Calculated properties

Compound, Symmetry, Method, Remark, Volume [Å³/atom]
CaPtSn, P213, r²SCAN, -, 26
Ta₃W₃Mo₂, Cmm2, EAM (force field), -, 16
SrMoTeO₆, P312, MS-PBEl, -, 15
NbV₅, Cmmm, HSE12s, doubtful: it relaxed to a cell whose proportions differ from the given one's by over 8%, 14